Computed values

AlGaTe₅ in Cmc2₁ | rev-vdW-DF2 | ΔE_mix vs. Cmc21 Ga₂Te₅ and Cmc21 Al₂Te₅: -0.637 meV per atom